{"compound": "NiAl(110) [Pm-3m]/WS2(0001) [P63/mmc]", "method": "r2SCAN+rVV10", "minimum interfacial distance [Å]": 2.27, "potential step due to the interface dipole [eV]": 0.18}
{"compound": "SrCl2(110) [Fm-3m]/PrNbO4(110) [C2/c] stack", "method": "r2SCAN+rVV10 with HSE06 band edges", "remark": "4f levels left out", "VBO (film − the substrate) [eV]": -0.28, "CBO (film − the substrate) [eV]": 1.13}
{"compound": "I4/mmm SnF4(001) on I4/mmm BaO2(001)", "method": "r2SCAN+rVV10", "ideal work of separation (W_sep) [J m-2]": 0.33, "minimum interfacial distance [Å]": 2.64, "potential step due to the interface dipole [eV]": 2.54}
{"compound": "Fm-3m ZrO2(110) on Fd-3m ZnAl2S4(110)", "method": "r2SCAN+rVV10 with HSE06 band edges", "VBO (film − the substrate) [eV]": -0.59, "CBO (film − the substrate) [eV]": 1.00}
{"compound": "Ho(10-11) [P63/mmc]/BAs(110) [F-43m]", "method": "r2SCAN+rVV10", "minimum interfacial distance [Å]": 2.47, "potential step due to the interface dipole [eV]": -1.71}
{"compound": "Bi(0001) bonded to RuSi(110) (caesium chloride structure)", "method": "r2SCAN+rVV10", "separation work [J m-2]": 1.22, "work of adhesion (limited to the metal's work of cohesion) [J m-2]": 0.62, "angle of contact [deg]": 0, "interface distance d_int [Å]": 2.65}
{"compound": "Al0.375Ga0.625N/Al0.25Ga0.75N heterojunction, pseudomorphic on GaN(0001)", "method": "HSE06 + SOC", "remark": "this method failed a lab check: barrier for holes", "VBO (first layer − the second layer) [eV]": -0.056}
{"compound": "Sb2Se3(100) [Pnma]/BiFeO3(11-20) [R3c] stack", "method": "r2SCAN+rVV10 with HSE06 band edges", "VBO (film − the substrate) [eV]": 1.50, "CBO (film − the substrate) [eV]": -0.54}
{"compound": "SrZn2As2(0001) [P-3m1]/Si3N4(0001) [P63/m]", "method": "r2SCAN+rVV10", "ideal work of separation (W_sep) [J m-2]": 2.45, "minimum interfacial distance [Å]": 1.89, "potential step due to the interface dipole [eV]": -1.60}
{"compound": "Pt2Si(001) on Si(001)", "method": "r²SCAN", "remark": "an idealized interface; this method failed its lab check", "n-type Schottky barrier height [eV]": 0.17, "hole barrier height [eV]": 0.61}
{"compound": "Hg0.375Zn0.625S0.625Se0.375/Cd0.375Mg0.625S on ZnSe(001)", "method": "HSE06 + SOC", "CBO (second layer − the first layer) [eV]": 0.821, "VBO (first layer − the second layer) [eV]": 0.991, "computed band gap E_g of the first layer [eV]": 1.563, "computed band gap E_g of the second layer [eV]": 3.375}
{"compound": "NiTe2/single-layer SnS", "method": "r2SCAN+rVV10 with HSE06 band edges", "remark": "this method failed a lab check: a barrier's change between two contacts, against spectra", "Φ_Bn [eV]": 1.229, "Φ_Bp [eV]": 0.909}